Task: estimate the PET-OMat-S+D3(BJ) (machine-learned potential) result for As_Mo in rhombohedral MoS₂ (on 1 of 16 sublattice sites).
Answer: substitutional energy 4.99 eV